Calculated properties

Compound	Symmetry	Method	Result
triclinic Cu2AlGaSTe3	P1, no. 1	DFT-r2SCAN	mean separation ⟨d⟩ between gallium and its 4 closest neighbors 2.563 Å
monoclinic Ga3BAsBi3	Cm, no. 8	DFT-r2SCAN	mean separation ⟨d⟩ between gallium and its 4 closest neighbors 2.675 Å; mean separation ⟨d⟩ between boron and its 4 closest neighbors 2.343 Å
monoclinic InGaS2	C2/c, no. 15	DFT-PBEsol	mean separation ⟨d⟩ between gallium and its 4 closest neighbors 2.297 Å
monoclinic In2AlGaP3As	Cm, no. 8	DFT-HSE06	mean separation ⟨d⟩ between gallium and its 4 closest neighbors 2.418 Å; mean separation ⟨d⟩ between aluminum and its 4 closest neighbors 2.412 Å
monoclinic Al3Ga5P3As4Sb	Pm, no. 6	DFT-HSE06	mean separation ⟨d⟩ between gallium and its 4 closest neighbors 2.452 Å; mean separation ⟨d⟩ between aluminum and its 4 closest neighbors 2.455 Å
monoclinic Ag2Ga2SeTe3	C2, no. 5	DFT-HSE06	mean separation ⟨d⟩ between gallium and its 4 closest neighbors 2.589 Å
monoclinic InGaAl4P2Sb4	Cm, no. 8	DFT-HSE06	mean separation ⟨d⟩ between gallium and its 4 closest neighbors 2.558 Å; mean separation ⟨d⟩ between indium and its 4 closest neighbors 2.701 Å
orthorhombic In2GaBP3Sb	Amm2, no. 38	DFT-HSE06	mean separation ⟨d⟩ between gallium and its 4 closest neighbors 2.424 Å